Computed values

| Crystal | Space group | Method | Result |
|---|---|---|---|
| Tl₂PbICl₃ | Cm, no. 8 | DFT (PBEsol) | mean bond length at the I site for 4-fold coordination 3.378 angstrom; mean bond length at the Cl site for 4-fold coordination 3.044 angstrom |
| KCaI2Br | P1 | HSE06 hybrid DFT | mean bond length at the I site for 4-fold coordination 3.347 angstrom |